First-principles data

RbHg₂ in Imma, no. 74, (100) surface plane, 5.3 Å film / DFT-PBEsol / mean distance to the nearest neighbour 3.208 Å / distance between the film's outermost nuclei 2.979 Å / shortest distance between two atoms 2.974 Å
VNbC₂ in R3̄m, no. 166, (101̄0) surface plane, 5.3 Å film / DFT-PBE / mean distance to the nearest neighbour 1.972 Å / distance between the film's outermost nuclei 4.244 Å / shortest distance between two atoms 1.900 Å
Fe₂Ni₃ in C2/m, no. 12, (100) surface plane, 3.6 Å film / DFT-PBE / mean distance to the nearest neighbour 2.409 Å / distance between the film's outermost nuclei 2.539 Å / shortest distance between two atoms 2.395 Å
Ni2B in I4/mcm, (101) surface, 4.8 Å film / DFT-r2SCAN / mean distance to the nearest neighbour 2.032 Å / distance between the film's outermost nuclei 3.502 Å / shortest distance between two atoms 2.030 Å
LaRu2Si2 in I4/mmm, (101) surface, 11.7 Å film / DFT-PBE / mean distance to the nearest neighbour 2.535 Å / distance between the film's outermost nuclei 10.49 Å / shortest distance between two atoms 2.341 Å
beta-PtI₂ in P2₁/c, no. 14, (001) surface plane, 6.7 Å film / DFT-PBEsol / mean distance to the nearest neighbour 2.606 Å / distance between the film's outermost nuclei 7.087 Å / shortest distance between two atoms 2.577 Å
IrCoNiSi₆ in I4mm, no. 107, (100) surface plane, 7.7 Å film / DFT-PBEsol / mean distance to the nearest neighbour 2.307 Å / distance between the film's outermost nuclei 6.037 Å / shortest distance between two atoms 2.248 Å
HfPdSi in Pnma, no. 62, (010) surface plane, 7.8 Å film / DFT-PBE / mean distance to the nearest neighbour 2.542 Å / distance between the film's outermost nuclei 6.089 Å / shortest distance between two atoms 2.420 Å
CdS, (110) slab, about 10 Å thick, with O for the outermost S / DFT-PBEsol / mean distance to the nearest neighbour 2.318 Å / height between the outermost atoms 7.250 Å / distance from a replaced site to the nearest atom of the rest of the film 2.166 Å
ordered Ga₀.₇₅Al₀.₂₅N in P3m1, no. 156, (112̄0) surface plane, 4.8 Å film / DFT-PBE / mean distance to the nearest neighbour 1.871 Å / distance between the film's outermost nuclei 3.298 Å / shortest distance between two atoms 1.802 Å
V₃Mn in Cmmm, no. 65, (010) surface plane, 6.4 Å film / DFT-PBE (remark: doubtful) / mean distance to the nearest neighbour 2.444 Å / distance between the film's outermost nuclei 4.224 Å / shortest distance between two atoms 2.399 Å
WSSe in Pm, no. 6, two-dimensional crystal, 1 layer / PBE+D3(BJ) / mean distance to the nearest neighbour 2.455 Å / height between the outermost atoms 3.261 Å / lattice constant a 3.221 Å
Mn₂ZnAl in P4/mmm, no. 123, (110) surface plane, 5.8 Å film / DFT-PBE / mean distance to the nearest neighbour 2.605 Å / distance between the film's outermost nuclei 4.107 Å / shortest distance between two atoms 2.585 Å
AlAs in Pa-3, (001) surface, 13.9 Å film / DFT-r2SCAN / mean distance to the nearest neighbour 2.398 Å / distance between the film's outermost nuclei 12.43 Å / shortest distance between two atoms 2.365 Å
TiNiGeSi in Pmn21, (100) surface, 7.7 Å film / DFT-PBE / mean distance to the nearest neighbour 2.432 Å / distance between the film's outermost nuclei 6.246 Å / shortest distance between two atoms 2.303 Å
PbSnSe₂ in P4/nmm, no. 129, (100) surface plane, 4.3 Å film / DFT-PBE / mean distance to the nearest neighbour 2.818 Å / distance between the film's outermost nuclei 2.021 Å / shortest distance between two atoms 2.792 Å
Li₂Mg₄CoAu in R3̄m, no. 166, (112̄0) surface plane, 6.8 Å film / DFT-PBEsol / mean distance to the nearest neighbour 2.664 Å / distance between the film's outermost nuclei 4.972 Å / shortest distance between two atoms 2.521 Å
Al4PN3, sheet / DFT-PBEsol / mean distance to the nearest neighbour 1.867 Å / height between the outermost atoms 0.000 Å / lattice constant a 6.618 Å / mean distance from N to its 3 nearest neighbours 1.842 Å / mean distance from P to its 3 nearest neighbours 2.144 Å
TiTaSi₄ in C2/m, no. 12, (110) surface plane, 3.4 Å film / DFT-PBE / mean distance to the nearest neighbour 2.446 Å / distance between the film's outermost nuclei 2.501 Å / shortest distance between two atoms 2.390 Å
TaMo in Cmmm, (010) surface, 13.8 Å film / DFT-PBEsol / mean distance to the nearest neighbour 2.718 Å / distance between the film's outermost nuclei 11.53 Å / shortest distance between two atoms 2.684 Å
ordered Cd₀.₈Hg₀.₂S in I4̄m2, no. 119, (100) surface plane, 8.4 Å film / DFT-PBE / mean distance to the nearest neighbour 2.511 Å / distance between the film's outermost nuclei 6.721 Å / shortest distance between two atoms 2.490 Å
LiScS₂ in P6̄m2, no. 187, (112̄0) surface plane, 8.7 Å film / DFT-PBEsol / mean distance to the nearest neighbour 2.454 Å / distance between the film's outermost nuclei 7.433 Å / shortest distance between two atoms 2.371 Å
β-NbNO, (001) surface plane, 10.2 Å film / DFT-PBEsol / mean distance to the nearest neighbour 1.947 Å / distance between the film's outermost nuclei 9.831 Å / shortest distance between two atoms 1.892 Å
TaVRu₂ in P4/mmm, no. 123, (110) surface plane, 6.2 Å film / DFT-PBEsol / mean distance to the nearest neighbour 2.569 Å / distance between the film's outermost nuclei 4.193 Å / shortest distance between two atoms 2.501 Å